Ca2LaCu9 [R-3m]; r2SCAN meta-GGA; interband contribution to ε_2 at 3 eV 7.9; interband contribution to ε_2 at 5 eV 5.6
Sc2RhPt [No. 225]; r2SCAN meta-GGA; interband contribution to ε_2 at 0.5 eV 66; interband contribution to ε_2 at 0.75 eV 24; interband contribution to ε_2 at 1 eV 7.7; interband contribution to ε_2 at 1.25 eV 6.4; interband contribution to ε_2 at 1.5 eV 8.2; interband contribution to ε_2 at 2 eV 6.1